Simulation summary

gaseous BCpCl2⁻, doublet, anion of: dichloro(cyclopentadienyl)borane by ωB97X-D3(BJ) -> min. Hirshfeld spin on one Cl atom 0.02, highest Cl Hirshfeld spin population 0.03
bare RuAl(110) surface, surface Al atom (bonded to 6 Ru and 3 Al, and to 2 C and Ru of the adsorbate; 0.1 Å below the adsorbate-free surface's top heavy atom) beside intact adsorbed tricarbonyl(2,3-dimethylbutadiene)ruthenium, surface concentration Γ = 1.00 nm⁻² by r²SCAN on r²SCAN+rVV10 geometries (remark: at best metastable, as a reacted form is lower) -> atoms-in-molecules (AIM) charge on Al in the ground state 2.07 e, QTAIM charge of Al in the presence of the core hole, including the hole's charge 0.82 e
clean Ge-terminated Si(001)-(2×1), reaction Ge2H6(g) → GeH3* + GeH3* (dissociative adsorption; the two halves go to facing atoms of two dimer rows) at whichever two nearby dimer atoms give the lowest path (bare Ge and bare Ge), cell cross-section 2.36 nm² parallel to the surface by HSE06-D3(BJ)//r²SCAN+rVV10 (remark: r2SCAN+rVV10 missed its lab check on barriers) -> transition-state energy relative to the adsorbed state 0.61 eV, transition-state energy relative to the separated reactants -0.20 eV, Ea,rev 1.45 eV, overall kinetic barrier (largest cumulative energy climb between any state and a later one) 0.61 eV
aqueous oxidation of the Si-Si bond of Si(OH)-Si across the dimer of a nine-atom cage cut from Si(100) and capped with H (a cluster model of silicon) by H2O2, with 3 extra water molecules treated explicitly, 1 mol L⁻¹ etchant, oxidation via a multistep mechanism by LC-ωPBE-D3(BJ)/SMD//B3LYP-D4 (remark: this method missed its lab check; the change with temperature is unreliable) -> base-10 logarithm of the per-bond Eyring rate in s⁻¹ at 80 °C and an etchant concentration of 1 mol L⁻¹ -5.1
amorphous InGaZnO4 of low density (4.75 g/cm³), O atom (bonded to 4 Zn; 2.63 Å from the defect) at an O vacancy holding one H (charge -1; as H on metal; the missing O was bonded to 1 In and 2 Ga; nearest metals Ga at 1.6 Å, Ga at 1.8 Å, In at 2.3 Å, Zn at 3.2 Å and Zn at 3.2 Å) by LAK on r²SCAN geometries (remark: such values missed their lab check; a learned potential made the glass; metals trap two of the electrons, and in HSE06 such forms are almost never as stable as charge +1) -> ¹⁷O quadrupolar coupling constant C_Q 2.72 MHz
e + FeI₂(CO)₄ → I + FeI(CO)₄+ + 2e (dissociative ionization, gas phase) by PBE0-D3(BJ)//ωB97X-D3(BJ) (remark: not checked against measurements; includes a large, rough spin-orbit shift) -> minimum energy thermochemically required for the reaction at 0 K 9.69 eV
a-Si₃N₄ with 4.3 NH₂/nm² and 4.3 NH/nm², reaction SiMe3(NHSiMe3) → hmds* + H* (by N-H scission, opening one of the surface's Si-N bonds; SiMe3(NHSiMe3) = hexamethyldisilazane), 10 Pa gas pressure, 1.16 nm² cell by transition-state theory on optB88-vdW//r²SCAN+rVV10 (remark: r2SCAN+rVV10 missed its lab check on sticking probabilities; its edge-sharing tetrahedra may be unusually reactive; one patch of a glass that a learned potential made; the product can fall back, so it assumes a further step that takes 1 s; the saddle covers only part of the step; the slab has a lower form; with estimated vibrations) -> log10 of the net rate per site in s⁻¹ at 150 °C, ignoring competing reactions -16.8, log10 of the net rate per site in s⁻¹ at 250 °C, ignoring competing reactions -15.8, log10 of the net rate per site in s⁻¹ at 350 °C, ignoring competing reactions -16.0, log10 of the net rate per site in s⁻¹ at 450 °C, ignoring competing reactions -16.2
Hf₃Au₂Al (Fd-3m, No. 227), cell and coordinates from the r²SCAN meta-GGA by hybrid DFT (HSE06) -> G/A (ballistic) across (001) 0.240 ×10¹⁵ S/m², G/A (ballistic) across (110) 0.240 ×10¹⁵ S/m², G/A (ballistic) across (111) 0.239 ×10¹⁵ S/m²
LuAu2In (Fm-3m), r2SCAN structure by LAK -> ρ₀λ figure of merit in the constant-mean-free-path approximation 11.0 ×10⁻¹⁶ Ω m²
NbCl₅ + HN(CH₃)₂ → Nb(N(CH₃)₂)Cl₄ + HCl (protonolysis, gas phase) by PBE0-D3(BJ)//ωB97X-D3(BJ) (remark: the same calculation in ωB97M-V missed its lab check on activation energies) -> singlet TS enthalpy relative to isolated reactants (T = 298 K) 28.5 kJ mol⁻¹
Hf₀.₅Zr₀.₅O₂ + 9.38 at.% Ba (cation basis), orthorhombic Pbca, antipolar, with 4.69% of O sites empty to balance the dopant charge, zero pressure, one Zr₁₅Hf₁₄Ba₃O₆₁ SQS by r²SCAN+rVV10 -> volume per cation 34.47 Å^3
the reaction CH2CHCHCH2O* → CH2CHCHCHO* + H* on Rh(211) by optB88-vdW//rev-vdW-DF2 (remark: not checked against measurements) -> reaction energy for separately adsorbed reactants and products -0.73 eV
gaseous AlMe2(nBu), name: butyldimethylaluminium by r²SCAN-D4//ωB97X-D3(BJ) (remark: this method's mean absolute error is over its lab check's limit) -> vertical ionization potential 8.61 eV
diffusion of fluorine along the Σ3 (112)[1-10] symmetrical tilt grain boundary in body-centered cubic tungsten by RPBE (remark: the same calculation in r2SCAN missed its lab check) -> diffusion barrier of interstitial F along [1-10] 0.95 eV, diffusion barrier of interstitial F along [11-1] 0.78 eV
interstitial F in amorphous In-Ga-Zn-O with an In:Ga:Zn atomic ratio of 1:4:1, site occupied as fluoride at defect charge -1, F bound 2.06 Å from Ga and 2.14 Å from In, electron chemical potential at the CBM, ½F₂ reference state by hybrid DFT (HSE06) (remark: a learned potential made the glass; not checked against measurements; one site in one model) -> formation energy at charge -1 -3.32 eV
[PbF(H₂O)₃]⁺ dissolved in water, seesaw, S = 0 by B3LYP-D4/C-PCM with 12 explicit outer waters -> mean length of the Pb–F bonds 2.290 Å, mean bond length ⟨Pb–Ow⟩ 2.581 Å, no. of H-bonds donated to outer H₂O 6, hydrogen-bond number NHB (donor: outer waters, acceptor: solute) 5